gaseous Cr(CO)4(NMe3)⁺, quartet, cation of: tetracarbonyl(trimethylamine)chromium
functional: ωB97X-D3(BJ)
remark: a ground state's spin is unsure
net atomic charge of chromium in the Hirshfeld scheme: 0.32 e
charge per CO ligand (Hirshfeld): 0.09 e
Hirshfeld partial charge on NMe3: 0.33 e
Hirshfeld spin density on Cr: 2.62
ρ_spin per CO ligand (Hirshfeld): 0.07
Hirshfeld (stockholder) spin population on the trimethylamine ligand: 0.09